{"formula": "Cl at a Σ = 13 (510)[001] symmetric tilt GB in body-centred cubic Mo", "case": "1 solute atom per 0.76 nm²", "xc": "RPBE", "remark": "only its sign in r2SCAN was checked against measurements", "change in Griffith work of interfacial separation per solute atom (Rice-Wang, negative if embrittling), solute kept at the site where cleavage finds it [eV]": -3.84}
{"formula": "W substituting for Al at the Σ5 (210)[001] symmetric tilt grain boundary in CsCl-type NiAl", "case": "one solute atom per 0.73 nm²", "xc": "RPBE", "remark": "not checked against measurements", "change in Griffith work of interfacial separation per solute atom (Rice-Wang, negative if embrittling), solute kept at the site where cleavage finds it [eV]": 1.02}
{"formula": "Cu at the Rh(111)/TiN(001) coincidence interface", "case": "A = 1.00 nm² per solute, coincidence lattice of 16:11 surface meshes, azimuthal rotation 4.3°, TiN strained by 2.4% and -0.8%", "xc": "DFT (PBEsol)", "remark": "the same calculation in r2SCAN missed its lab check; an idealized interface, with no sites tried inside the TiN", "change in ideal work of separation per segregant atom, Rice-Wang thermodynamic model, segregant on the TiN fracture surface (negative if embrittling) [eV]": 2.13}